First-principles data

Calculations on BeGeSb₂ (No. 122) with an optimally tuned hybrid (PBE-based) yield a tuned short-range Fock exchange fraction α of 24.4 % and a ⟨r²⟩ − ⟨r⟩² of the Wannier function used for tuning of 3.92 Å².